Simulation summary

low-density non-crystalline InGaZnO4 (mass density 4.75 g/cm³), O atom (bonded to 2 Ga and 1 Zn; 3.35 Å from the defect) at interstitial H (charge -1; as H on metal; nearest metals Ga at 1.6 Å, Ga at 2.0 Å, Ga at 2.8 Å, Zn at 3.3 Å and In at 3.4 Å)
functional: LAK on r2SCAN geometries
remark: such values missed their lab check; a learned potential made the glass; usually not the lowest form at this charge
¹⁷O quadrupolar coupling constant C_Q: 5.38 MHz